crystal & system & theory & result \\
\hline
corundum (Al2O3) & Au_{Al} defect, charge state -1, total spin 1/2, approximate point group C1 & r2SCAN on HSE06 geometries & total net spin on aluminum atoms 0.00 electrons; total net spin on gold atoms 0.54 electrons; total net spin on oxygen atoms 0.46 electrons \\
AlN & Va_{Al}-Zn_{Al} pair, -1 charge state, S = 3/2, symmetry close to Cs & r2SCAN on HSE06 geometries & total net spin on aluminum atoms 0.01 electrons; total net spin on nitrogen atoms 2.97 electrons; total net spin on zinc atoms 0.02 electrons \\